First-principles data

formula; case; functional; nearest-neighbor Zn-Se distance (charge state -1) [Å]; Zn displacement from the ideal lattice site, charge state -1 [Å]
alpha-Bi2Se3; Zn_Bi center; DD-RSH-CAM; 2.44; 1.02